DFT results

amorphous Se₈₀Ge₂₀
functional: r²SCAN with HSE06's shift
remark: a learned potential made the glass; this method failed a lab check: Tauc gap, between like materials
calculated band gap energy by the Tauc method: 1.74 eV

amorphous Si56B44 oxide
functional: r²SCAN with HSE06's shift
remark: a learned potential made the glass
calculated band gap energy by the Tauc method: 8.10 eV
n(633 nm): 1.471

amorphous (SiO₂)₀.₇₄₂(Al₂O₃)₀.₂₂(Y₂O₃)₀.₀₃₈
functional: r²SCAN with HSE06's shift
remark: a learned potential made the glass
calculated band gap energy by the Tauc method: 6.46 eV
n(633 nm): 1.550

amorphous (Ta₂O₅)₀.₃₇₉(TiO₂)₀.₆₂₁
functional: r²SCAN with HSE06's shift
remark: a learned potential made the glass
calculated band gap energy by the Tauc method: 4.23 eV
n(633 nm): 2.253

amorphous Ge₂₅Sb₂₀Te₂₂Se₃₃ (at.%)
functional: r²SCAN with HSE06's shift
remark: a learned potential made the glass; this method failed a lab check: Tauc gap, between like materials
calculated band gap energy by the Tauc method: 0.907 eV

amorphous (Al₂O₃)₀.₅₃₈(TiO₂)₀.₂₇₇(ZrO₂)₀.₁₈₅
functional: r²SCAN with HSE06's shift
remark: a learned potential made the glass
calculated band gap energy by the Tauc method: 4.50 eV
n(633 nm): 1.895

amorphous (ZrO₂)₀.₆₁(Bi₂O₃)₀.₂₂(TiO₂)₀.₁₇₁
functional: r²SCAN with HSE06's shift
remark: a learned potential made the glass
calculated band gap energy by the Tauc method: 3.76 eV
n(633 nm): 2.317

amorphous HfO₂–TiO₂ (55 mol% HfO₂, 45 mol% TiO₂)
functional: r²SCAN with HSE06's shift
remark: a learned potential made the glass
calculated band gap energy by the Tauc method: 4.24 eV
n(633 nm): 2.229

amorphous Si59P21B15Zr5 oxide
functional: r²SCAN with HSE06's shift
remark: a learned potential made the glass
calculated band gap energy by the Tauc method: 6.35 eV
n(633 nm): 1.504

amorphous Si₀.₆₄Ca₀.₂₈Mg₀.₀₈O₁.₀₇N₀.₃₈
functional: r²SCAN with HSE06's shift
remark: a learned potential made the glass
calculated band gap energy by the Tauc method: 5.36 eV
n(633 nm): 1.711

amorphous Zr₀.₈₅La₀.₁₅O₁.₄N₀.₃₅
functional: r²SCAN with HSE06's shift
remark: a learned potential made the glass
calculated band gap energy by the Tauc method: 3.68 eV
n(633 nm): 2.313

amorphous Si58K30Ba6Ge6 oxide
functional: r²SCAN with HSE06's shift
remark: a learned potential made the glass
calculated band gap energy by the Tauc method: 5.79 eV
n(633 nm): 1.524